Calculations on TiVC<sub>2</sub> in R-3m, #166 with phonons alone in r2SCAN, at 300 K yield an electron MFP at room temperature of 4.1 nm and a phonon-limited electrical resistivity at room temperature of 27.63 μΩ·cm. With phonons alone in r2SCAN, at 300 K, we obtain for Nb<sub>4</sub>GaC<sub>2</sub> in Cmcm, #63 an electron MFP at room temperature of 4.6 nm and a phonon-limited electrical resistivity at room temperature of 44.76 μΩ·cm. With phonons alone in PBEsol, at 300 K, we obtain for LiHo<sub>4</sub>Al<sub>3</sub> in I4/mmm, #139 an electron MFP at room temperature of 8.8 nm. Calculations on Bi4Sb3Te in Pm with phonons alone in r2SCAN, at 300 K yield an electron MFP at room temperature of 2.25 nm. With phonons alone in PBEsol, at 300 K, we obtain for ordered YSe<sub>0.8</sub>S<sub>0.2</sub> in R-3m, #166 an electron MFP at room temperature of 3.8 nm. With phonons alone in PBEsol, at 300 K, we obtain for BaMg<sub>3</sub>Hg<sub>2</sub> in C2/m, #12 an electron MFP at room temperature of 4.5 nm. Calculations on Sc<sub>3</sub>Hf<sub>2</sub>Sb<sub>3</sub> in P6<sub>3</sub>/mcm, #193 with the Boltzmann equation for a metal (on r2SCAN's electron-phonon coupling, with PBEsol's spin-orbit correction) yield an electron MFP at room temperature of 7.3 nm, a phonon-limited electrical resistivity at room temperature of 31.07 μΩ·cm, an electrical resistivity of a square nanowire 8 nm wide at room temperature (r2SCAN, with any SOC correction) of 28.0 μΩ·cm, a r2SCAN Drude scattering time τ of electrons at room temperature, including any SOC correction of 15.5 fs, a maximum-to-minimum directional resistivity ratio from r2SCAN with any spin-orbit coupling correction of 2.17 and a minimum over directions of the phonon-limited resistivity ρ at room temperature (r2SCAN, with SOC correction if any) of 19.89 μΩ·cm. Calculations on CaNiGe<sub>2</sub> in Cmcm, #63 with phonons alone in r2SCAN, at 300 K yield an electron MFP at room temperature of 6.4 nm and a phonon-limited electrical resistivity at room temperature of 21.91 μΩ·cm. Calculations on ε-dititanium nitride in P4<sub>2</sub>/mnm, #136 with phonons alone in PBEsol, at 300 K yield an electron MFP at room temperature of 6.5 nm. Calculations on V<sub>2</sub>SiC in P6<sub>3</sub>/mmc, #194 with phonons alone in PBEsol, at 300 K yield an electron MFP at room temperature of 6.2 nm. Calculations on AuZnGa in F-43m, #216 with the Boltzmann equation for a metal (on r2SCAN's electron-phonon coupling, with PBEsol's spin-orbit correction) yield an electron MFP at room temperature of 9.3 nm, an intrinsic (phonon-limited) resistivity ρ<sub>e</sub>-ph at room temperature (r²SCAN plus SOC correction, if any) of 9.67 μΩ·cm, an electrical resistivity of a square nanowire 8 nm wide at room temperature (r2SCAN, with any SOC correction) of 20.0 μΩ·cm, a r2SCAN Drude scattering time τ of electrons at room temperature, including any SOC correction of 6.9 fs, a maximum-to-minimum directional resistivity ratio from r2SCAN with any spin-orbit coupling correction of 1.00 and a minimum over directions of the phonon-limited resistivity ρ at room temperature (r2SCAN, with SOC correction if any) of 9.67 μΩ·cm. With phonons alone in PBEsol, at 300 K, we obtain for W2AlSi3 in P4mm an electron MFP at room temperature of 8.7 nm.